First-principles data

Calculations on tetragonal ordered Hg0.75Zn0.25Se [I-42m, no. 121] with DFT-r2SCAN yield a lowest optical-branch frequency at the BZ center (negative for an imaginary mode) of 19.91 cm-1. With DFT-HSE06, we obtain for rhombohedral Cd3Zn4Se7 [R3m, no. 160] (-2% biaxial strain in the (0001) plane) a lowest optical-branch frequency at the BZ center (negative for an imaginary mode) of 21.93 cm-1. Calculations on Cu2InAlSeS3 [P1] with GAM yield a lowest optical-branch frequency at the BZ center (negative for an imaginary mode) of 56.76 cm-1. Calculations on monoclinic IrSnTe4 [C2/m, no. 12] (+1.5% uniaxial strain along [001]) with DFT-r2SCAN yield a lowest optical-branch frequency at the BZ center (negative for an imaginary mode) of 59.73 cm-1. Calculations on tetragonal CaMgZn2Al [I-4m2, no. 119] with DFT (LDA) yield a lowest optical-branch frequency at the BZ center (negative for an imaginary mode) of 113.7 cm-1. With DFT-HSE06, we obtain for NiCuPb2 [P-3m1] (on the lattice of NiCuSb2) a lowest optical-branch frequency at the BZ center (negative for an imaginary mode) of 101.1 cm-1. With PET-OMat-S (machine-learned potential), we obtain for tetragonal Sc2Ag3 [I4/mmm, no. 139] (at 5 GPa) a lowest optical-branch frequency at the BZ center (negative for an imaginary mode) of 95.09 cm-1. With DFT-HSE06, we obtain for monoclinic BaTeF6 [C2/m, no. 12] (on the lattice of SrTeF6) a lowest optical-branch frequency at the BZ center (negative for an imaginary mode) of -106.8 cm-1. Calculations on rhombohedral NaAsTe2 [R-3m, no. 166] with DFT-PBEsol yield a lowest optical-branch frequency at the BZ center (negative for an imaginary mode) of 97.59 cm-1. Calculations on rhombohedral bismuth ferrite [R3c, no. 161] (-0.5% uniaxial strain along [0001]) with DFT-r2SCAN yield a lowest optical-branch frequency at the BZ center (negative for an imaginary mode) of 81.87 cm-1. With PET-OMAD-S (machine-learned potential), we obtain for orthorhombic ZrNbWAl9 [Fmm2, no. 42] a lowest optical-branch frequency at the BZ center (negative for an imaginary mode) of 66.62 cm-1. Calculations on rhombohedral BaNiSn2 [R-3m, no. 166] with DFT-HSE06 yield a lowest optical-branch frequency at the BZ center (negative for an imaginary mode) of 81.83 cm-1.